Compound; Space group; System; Method; Remark; Result
orthorhombic KPO2F2; Pnma, #62; -; HSE06 hybrid DFT; -; calculated electronic band gap 7.38 eV
cubic lanthanum copper chromium oxide LaCu3Cr4O12; Im-3, #204; -; r2SCAN meta-GGA; -; average volume per atom 9.7 Å^3/atom
rhombohedral potassium silver arsenide K3Ag3As2; R-3m, #166; -; an optimally tuned hybrid (PBE-based); -; "short-range HFX fraction αSR (tuned) 25.0 %; Wannier function spread (tuning orbital) 3.86 Å²"
(001) orthorhombic K2C2O4 surface; Pbam, #55; -; r2SCAN+rVV10; -; surface energy σ 0.47 J m-2
Zr4Re2N; Fd-3m; -; r2SCAN meta-GGA; -; "shear modulus G 83 GPa; elastic modulus 218 GPa"
Hg2ZnSe2S; Cmc21; -; r2SCAN+rVV10; -; formation enthalpy -0.44 eV atom⁻¹
tetragonal thorium zirconium antimonide ThZrSb; I4/mmm, #139; -; r2SCAN meta-GGA; -; lowest principal resistivity ρ_min at room temperature (phonon scattering only) 36.77 μΩ-cm
monoclinic Zr3Te4S2; C2/m, #12; temperature: 300; r2SCAN+rVV10; -; "r2SCAN BTE 4ph share of heat-carrying phonon scattering at room temperature 6.0 %; Λ at κ_cum/κL = 0.5 (r2SCAN phonon BTE, 300 K) 48.3 nm"
LaWN3; R3c; -; r2SCAN+rVV10; -; net spin moment 0.00 μB/atom
(100) tetragonal Ga4GeSb2Se surface; I-4, #82; -; r2SCAN meta-GGA; -; surface energy σ 0.66 J m-2
Ca3MoO6; R-3; -; r2SCAN meta-GGA; -; "shear modulus G 52 GPa; elastic modulus 135 GPa"
tetragonal ordered Hf0.2Zr0.8N; I4/m, #87; -; DFT-LDA; -; μs (repulsion due to spin fluctuations) 0.05
BaZnO2; P3121; -; phonons at Γ and the response to a field (r2SCAN); -; "static dielectric constant εs (AMSET input) 13.6; effective polar optical phonon energy ħω_po 49 meV"
orthorhombic AlZnSbTe; Pca2_1, #29; -; DFT (PBEsol); -; "shear modulus G 26 GPa; elastic modulus 66 GPa"
orthorhombic AgSn4 intermetallic; Ccce, #68; -; r2SCAN, with independent particles; -; "extinction coefficient κ of the film at a wavelength of 193 nm 1.88; film refractive index at 193 nm 0.53"
triclinic PbCa2Si3O9; P-1, #2; -; Boltzmann equation in the hybrid HSE06; -; "off-diagonal fraction κOD/κL at room temperature from phonon Boltzmann transport at the HSE06 level 22.67 %; lattice thermal conductivity anisotropy ratio κ_max/κ_min at room temperature (BTE, HSE06) 1.50; LTC in the most thermally resistive direction at room temperature from the phonon Boltzmann equation at the HSE06 level 1.47 W/(m K); mean phonon Γ/ω (HSE06, 300 K) 2.6 %; orientationally averaged κph at room temperature from the BTE with HSE06 force constants 1.72 W/(m K)"
monoclinic Ca2Pd2Cd intermetallic; C2/c, #15; -; r2SCAN meta-GGA; -; net spin moment 0.00 μB/atom
hexagonal Ni2Bi3 intermetallic; P6_3/mmc, #194; -; r2SCAN meta-GGA; with spin-orbit coupling; decomposition energy (negative if stable) 83 meV/atom
(213) tetragonal silver zinc aluminum oxide AgZn2AlO4 surface; I-42m, #121; -; r2SCAN meta-GGA; may be polar; surface energy σ 1.23 J m-2
orthorhombic bismuth scandium sulfide BiScS3; Pnma, #62; temperature: 300, mass of: Sc, mass: 114.8; Boltzmann equation in r2SCAN+rVV10, with Sc's mass set to 114.8; -; "relative coherence contribution to the lattice thermal conductivity at room temperature (BTE, r2SCAN, one element's mass changed) 7.07 %; four-phonon contribution to the total scattering rate of heat-carrying phonons at room temperature with one element's mass modified (BTE, r2SCAN) 8.7 %; phonon MFP at 50% κL accumulation at room temperature from the r2SCAN BTE with the atomic mass of one element modified 32.7 nm; lattice thermal conductivity along the a axis at room temperature from the Boltzmann transport equation in r2SCAN with the atomic mass of one element changed 1.51 W/(m K); b-axis lattice thermal conductivity at room temperature (BTE, r2SCAN) with the atomic mass of one element changed 4.06 W/(m K); κL along c at room temperature (r2SCAN BTE, mass of one atomic species changed) 1.15 W/(m K)"
(107) tetragonal calcium copper phosphide Ca2Cu6P5 surface; I4/mmm, #139; -; r2SCAN meta-GGA; -; surface energy σ 0.63 J m-2
orthorhombic Er3O4Cl; Cmcm, #63; -; r2SCAN, of the electrons alone, at long wavelengths; -; "birefringence magnitude 0.031; n 1.891"
rhombohedral lanthanum hafnium nitride LaHfN2; R-3m, #166; -; r2SCAN meta-GGA; -; "net transport spin polarization along the majority-spin direction 0.00 %; minimum plasma energy ħω_p over all directions 4.56 eV; free-carrier plasma frequency along the direction where it is highest 5.62 eV; ρ × λ 13.8 10⁻¹⁶ Ω m²; best-axis ρλ product 12.4 10⁻¹⁶ Ω m²; ρλ along the worst axis 17.7 10⁻¹⁶ Ω m²"
In2Te2Se; Cc; temperature: 300; DFT (PBEsol); -; c-axis lattice thermal conductivity at room temperature (BTE, PBEsol) 1.44 W/(m K)